Simulation summary

Crystal  Symmetry  Case  Functional  Distance from rubidium to the furthest atom in its first coordination sphere [Å]  Strain perpendicular to the (010) plane [%]
RbAsS2  Cc  +2% biaxial strain in the (010) plane  r2SCAN  3.739  -0.934